Q: What does a collision-limit estimate on CCSD(T)//PBE0-D3(BJ) give for the gas-phase reaction GeMe3F → GeMe2F + Me (remark: not checked against measurements)?
A: The log10 of the upper limit to the high-pressure-limit rate constant (s⁻¹) at 200 °C is -19.2, the log10 of the upper limit to the high-pressure-limit rate constant (s⁻¹) at 300 °C is -12.6 and the log10 of the upper limit to the high-pressure-limit rate constant (s⁻¹) at 400 °C is -7.9.

Task: estimate the rev-vdW-DF2 result for monolayer α-In₂Se₃ (tetrahedral side down) sliding over monolayer α-In₂Se₃ (tetrahedral side up) from the AcBbA BcCaB to the AcBbA CaAbC configuration (at -2% biaxial strain, sites lettered from the bottom, anions in capitals) (remark: not checked against measurements).
Answer: monolayer C11^2D 74.1 N/m and monolayer C12^2D 32.2 N/m

Q: What does HSE06 hybrid DFT give for an O atom (bonded to 2 Si at 1.63 to 1.65 Å with an angle of 153°; 3.2 Å from the defect's centre; 0.9 Å into the amorphous SiO2 from the interface) at an N dangling bond (backed by two Si) with Se in place of the N (charge 0; 2.1 Å into the amorphous SiO2 from the interface) in a stack of nitrided SiO2 on Si(001) (remark: one small model of the interface)?
A: The ground-state intrinsic atomic orbital (IAO) charge on the oxygen atom is -0.89 e.

Q: What does ωB97X-D3(BJ) give for the gas-phase reaction Zn(C₂H₅)₂ + HCl → Zn(C₂H₅)Cl + C₂H₆?
A: The length of the first reactant's zinc–carbon bond undergoing reaction is 1.96 Å, the Mayer bond order of the reacting Zn-C bond in the first reactant is 0.97, the atomic charge of Zn in the first reactant from Hirshfeld population analysis is 0.48 e, the reacting H-Cl bond distance in reactant 2 is 1.28 Å and the H–Cl Mayer bond order in the second reactant (reacting bond) is 0.99.

Task: estimate the r2SCAN+rVV10 result for the band of the Ge-H stretch of GeH bonded to Ge and two Si (mixed with the Ge-H stretch of GeH bonded to two Ge and Si; 2 modes per cell) on Si0.5Ge0.5(100), with OH on each dimer's Si and H on its Ge, on alternate sides of the row (1.2 nm² cell) (remark: one random arrangement of the alloy).
Answer: ν̃_harm of the band's lowest-wavenumber component 2035 cm^-1 and highest harmonic frequency in the band 2047 cm^-1

Q: What does LAK on r2SCAN geometries give for an O atom (bonded to 1 In, 2 Ga and 1 Zn; 3.48 Å from the defect) at interstitial H (charge +1; as a hydroxyl; nearest metals Zn at 2.5 Å, In at 2.6 Å, Ga at 3.0 Å, In at 3.0 Å and In at 3.2 Å) in am-InGaZnO₄ (remark: such values missed their lab check; a learned potential made the glass; includes a lasting rearrangement of the glass)?
A: The ¹⁷O NMR quadrupolar coupling parameter C_Q is 2.75 MHz.

Q: What does optB88-vdW//r2SCAN+rVV10 give for the reaction Ru(chd)(CO)3 → Ru(chd)(CO)3* (between the inhibitors; Ru(chd)(CO)3 = tricarbonyl(1,3-cyclohexadiene)ruthenium) at a full inhibitor layer of trimethoxy(propyl)silane (bound by Si(nPr)(OMe)3 → SiC6H15O3* + ½ H2; 1.9 per nm²) on Ru(0001) (clean surface) (1.57 nm² cell) (remark: not checked against measurements; the inhibitors move aside, over an unknown barrier)?
A: The reaction energy from the separated reactants to the adsorbed products is -1.56 eV.

Q: What does RPBE//rev-vdW-DF2 give for the bond scission of adsorbed AlH₂Br that gives AlHBr* and H* on tungsten (110)?
A: The ETS − EIS, with the adsorbed reactant as initial state is 0.03 eV and the transition-state energy referenced to the vapor-phase reactant is -2.88 eV.

Task: estimate the transition-state theory on optB88-vdW//r2SCAN+rVV10 result for the reaction N-H* + MoO2Br2 → N-MoOBr2(OH)* on amorphous Si3N4 with 4.3 NH2 and 4.3 NH per nm² (1.16 nm² cell, gas at 10 Pa) (remark: r2SCAN+rVV10 missed its lab check on sticking probabilities; a lower path may exist; its edge-sharing tetrahedra may be unusually reactive; one patch of a glass that a learned potential made; the product can fall back, so it assumes a further step that takes 1 s; the product is barely a minimum; the slab has a lower form; with estimated vibrations).
Answer: log₁₀ of the net reaction rate per surface site (s⁻¹) at 150 °C, side reactions ignored -7.1, log₁₀ of the net reaction rate per surface site (s⁻¹) at 250 °C, side reactions ignored -6.2, log₁₀ of the net reaction rate per surface site (s⁻¹) at 350 °C, side reactions ignored -7.3 and log₁₀ of the net reaction rate per surface site (s⁻¹) at 450 °C, side reactions ignored -8.1

Task: estimate the DFT-LDA result for tetragonal (P42/nmc) Hf0.5Zr0.5O2 with Sc on 6.25% of the cation sites and compensating vacancies on 1.56% of the O sites (clamped to the polar phase's (001) plane at -1% biaxial strain, in its own lowest orientation, one quasi-random Hf15Zr15Sc2O63 cell) (remark: the same calculation in r2SCAN+rVV10 missed its lab check).
Answer: relative energy (polar Pca2_1 film = 0) 18.1 meV per formula unit

Task: estimate the RPBE result for a nickel monovacancy complexed with substitutional platinum on the nickel site in MnP-type nickel monosilicide (in the lowest form on its migration path) (remark: a rival form or path lies close; not checked against measurements).
Answer: relaxation volume ΔV_rel 3.0 Å^3

Q: What does B3LYP-D4/C-PCM give for the second intermediate in the aqueous cleavage of the Ge-O bond of Ge(OH)3-OSiH3 (a cluster model of SiGe's oxide) by H3PO4 (3 further explicit waters, etchant at 1 mol/L, associative path; at this point: adduct)?
A: The Ge–O distance to the leaving group is 2.034 Å.

Q: What does PBEsol on r2SCAN geometries give for titanium vacancy (V_Ti) diffusion in hexagonal pentatitanium trisilicide (P6₃/mcm, no. 193) (self-diffusion, rich limits set by the pure elements or spontaneous vacancies, ignoring other compounds) (remark: the same calculation in r2SCAN missed its lab check; diffusion in real samples may be far faster)?
A: The Ea for diffusion, equilibrium cv, Ti-rich is 5.89 eV and the Ea for diffusion, equilibrium cv, Si-rich is 4.54 eV.

Task: estimate the r2SCAN+rVV10//rev-vdW-DF2 result for O1-cobalt(IV) oxide (remark: has imaginary modes; open d shells are described poorly without a U; on a k-mesh that can miss the band edges).
Answer: computed band gap 0.32 eV

Q: What does ωB97M-V//r2SCAN+rVV10 give for the ligand transfer F* + Si(CH3)4 → CH3* + SiF(CH3)3, which hands CH3 to a top Hf atom (originally bonded to 6 F) on (100) surface of HfF₄ (1.52 nm² cell) (remark: r2SCAN+rVV10 missed its lab check on barriers)?
A: The forward activation barrier starting from the adsorbed reactant is 1.37 eV, the transition-state energy vs. reactants at infinite separation is 0.79 eV, the reverse reaction barrier with the products still adsorbed is 1.21 eV and the overall energy barrier, desorption included (largest energy rise from any state to any later state) is 1.37 eV.

Q: What does HSE06-D3(BJ)//r2SCAN+rVV10 give for the reaction MgBr2* → Mg vacancy + MgBr2(g) at a top Mg atom (originally bonded to 5 F) on MgF2(110) (1.58 nm² cell) (remark: not checked against measurements; a state may be metastable)?
A: The E_des(etch product) is 4.29 eV.

Q: What does PBEsol on HSE06 geometries give for an interstitial hydrogen atom complexed with a nitrogen monovacancy in 2H-aluminium nitride (charge -1, spin 1/2, about C1 symmetry, nucleus: Al with 3 N at 1.90 to 1.92 Å, with the most spin)?
A: The aluminum-27 nuclear quadrupole coupling eQV_zz/h is -3.19 MHz and the N↑ − N↓ in the atom's Voronoi cell is 0.171 electrons.

Q: What does optB88-vdW//r2SCAN+rVV10 give for the reaction Ge-H* + SiH3Me → Ge-SiH2Me* + H2 (SiH3Me = methylsilane) on Ge(100)-(2×1):H with one H per dimer atom (1.28 nm² cell) (remark: r2SCAN+rVV10 missed its lab check on barriers; other bonds change too)?
A: The ETS − EIS, with the adsorbed state as initial state (IS) is 1.50 eV and the ETS − E(separated reactants) is 1.18 eV.

Q: What does r2SCAN+rVV10 give for a 3-atom W cluster on TiN(111), with a full layer of O in the places of the next N, and H on one O in three (lowest form found, unreacted with the surface) (remark: this method missed its lab check; rests on an intact structure that is metastable against reacting with the surface; an idealized termination)?
A: The −E_form per atom of the adsorbed cluster, relative to isolated adatoms (positive = stable) is 1.43 eV, the energy required to detach a single atom from the cluster onto the bare surface as an isolated adatom is 2.76 eV, the E_f/atom, referenced to the bulk metal is 4.41 eV and the per-atom atomization energy of the supported cluster, to free atoms and the bare surface is 3.94 eV.

Task: estimate the transition-state theory on rev-vdW-DF2//r2SCAN+rVV10 result for MoOCl4 adsorbed on a full inhibitor layer of trimethoxy(propyl)silane (bound by Si(nPr)(OMe)3 + H* → SiC5H13O2* + CH4O; 2.8 per nm²) on amorphous SiO2 with 4.1 OH per nm² (1.45 nm² cell, gas at 10 Pa) (remark: not checked against measurements; one patch of a glass that a learned potential made; the slab has a lower form; with estimated vibrations).
Answer: log10 θeq of the intact molecule at 400 °C, neglecting reactions -10.0

Q: What does ωB97M-V//ωB97X-D3(BJ) give for the gas-phase dissociative ionization e⁻ + InCl3(OMe2) → InCl3⁺ + Me2O + 2 e⁻ (remark: not checked against measurements)?
A: The reaction threshold energy from thermochemistry at 0 K is 12.06 eV.

Task: estimate the r2SCAN+rVV10 result for a (-201) slab in vacuum with 6 cation layers cleaved from bulk θ-Al₂O₃ (space group C2/m) (indexed on a 11.8 × 2.9 × 5.6 Å cell, bare) (remark: not checked against measurements).
Answer: cation Bader charge averaged over cation layer 1 on both sides (layer 1 = outermost) 2.49 e, cation Bader charge averaged over cation layer 2 on both sides (layer 1 = outermost) 2.50 e and cation Bader charge averaged over cation layer 3 on both sides (layer 1 = outermost) 2.50 e

Q: What does HSE06 ΔSCF on r2SCAN+rVV10 geometries give for an N atom (bonded to 2 C and In; one of 3 alike) of gaseous tris(dimethylamido)indium (In(NMe2)3) (isolated molecule) (remark: its lab check passed, but lacked some of these elements)?
A: The N 1s core-electron binding energy (CEBE) relative to vacuum after calibration to a single measured line is 403.28 eV and the N 1s chemical shift referenced to the nitrogen atom bonded to 3 H in the free NH₃ molecule is -2.24 eV.

Task: estimate the r2SCAN+rVV10 result for HfCp(NMe2)3 adsorbed on Si(100)-(2×1), with one H on each dimer atom (coverage 0.85 per nm², intact).
Answer: shortest non-bonded adsorbate Hf to surface H distance 3.32 Å, largest adsorption-induced change in Hf-C bond length -0.050 Å and largest adsorption-induced change in Hf-N bond length 0.026 Å

Task: estimate the LAK on r2SCAN geometries result for a Zn atom (neighbours O at 1.94, 1.96 and 2.03 Å; H at 1.72 Å; nearest metal Zn at 2.67 Å; 1.72 Å from the defect) at an O vacancy holding one H (charge -1; as H on metal; the missing O was bonded to 4 Zn; nearest metals Zn at 1.4 Å, Zn at 1.6 Å, Zn at 1.8 Å, Zn at 2.2 Å and Zn at 3.6 Å) in non-crystalline Ga-Zn oxide of metal composition Ga:Zn = 1:5 (remark: such values missed their lab check; a learned potential made the glass; metals trap two of the electrons, and in HSE06 such forms are almost never as stable as charge +1; the sign means little, as η is near 1).
Answer: C_Q(⁶⁷Zn) -23.0 MHz and EFG tensor asymmetry 0.95

Q: What does HSE06 hybrid DFT give for N substituting for O in a TaN(001)/monoclinic HfO₂(001)/TaN(001) stack (8.9 Å from the electrode's outer plane at interface 1, in the monoclinic HfO2, at a site bonded to 3 Hf, 7.5×10¹³ per cm²) (remark: one site in one model; not checked against measurements)?
A: The formation energy at the metal gate Fermi level, chemical potentials from N₂ and O₂ molecules is 2.91 eV.

Task: estimate the PBE0-D3(BJ)//ωB97X-D3(BJ) result for the gas-phase dissociative electron attachment e⁻ + AlH3(OMe2) → AlH3⁻ + Me2O (remark: not checked against measurements).
Answer: reaction threshold energy from thermochemistry at 0 K 0.46 eV

Task: estimate the PBEsol on r2SCAN+rVV10 geometries result for Si_Al at the 180° domain wall parallel to (11-20) in hexagonal wurtzite AlN (the armchair inversion boundary, charge +1, one defect per 107 Å² of wall) (remark: not checked against measurements; uncorrected for its images' field, which can attract the wall).
Answer: defect–domain-wall binding energy (positive = attractive) 0.038 eV and unsigned energy difference of the defect between the two domains 0.000 eV

Task: estimate the r2SCAN meta-GGA result for a Zn atom (neighbours O at 1.94, 1.95, 1.97 and 2.23 Å; nearest metal Zn at 3.03 Å; 2.9 Å from the defect) at interstitial H (charge +1; as a hydroxyl; nearest metals Zn at 2.6 Å, Zn at 2.6 Å, In at 2.6 Å, Zn at 2.8 Å and Zn at 2.8 Å) in a-In–Ga–Zn–O with cation ratio In:Ga:Zn = 5:1:6 (remark: such values missed their lab check; a learned potential made the glass; includes a lasting rearrangement of the glass).
Answer: C_Q(⁶⁷Zn) 25.4 MHz and EFG tensor asymmetry 0.17

Task: estimate the PBEsol + Kubo-Greenwood result for structurally amorphous YAl (melt-quenched, atoms at rest) (remark: the same calculation in r2SCAN missed its lab check on glasses; even the perfect host changes shape in PBEsol, so it may not keep this structure; a learned potential made the glass).
Answer: residual (temperature-independent) part of the resistivity 195 μΩ cm

Task: estimate the r2SCAN+rVV10 result for a surface O atom (bonded to 2 H and Hf; donating an H bond to O; 0.1 Å above the adsorbate-free surface's top heavy atom) beside reacted HI (split into I (on Hf) and H (on O)) on surface-hydroxylated m-HfO₂(-111) (2.3 OH_t and 2.3 OH_br per nm²) (coverage 0.76 per nm²) (remark: other products may be lower).
Answer: smallest bonded O–H distance 0.96 Å, maximum O–H bond length 1.00 Å, O-Hf bond distance 2.24 Å and hydrogen-bond distance from the donated H to the O acceptor 1.70 Å

Task: estimate the PBE0-D3(BJ) on r2SCAN+rVV10 geometries result for one Ar atom in sp²-bonded amorphous BN (at one cell's bottleneck, in a ring of 8 B and 8 N atoms, centred 1.28 Å from the nearest atom of the undisturbed glass, closest contact Ar to B 2.43 Å) (remark: not checked against measurements; the glass is a bond-switching model; bonds of the glass change).
Answer: energy barrier for permeation from the gas phase to the highest saddle point on the most favourable path through the glass 3.27 eV and diffusion barrier (highest point on the lowest-barrier path through the glass, relative to the lowest-energy site) 3.47 eV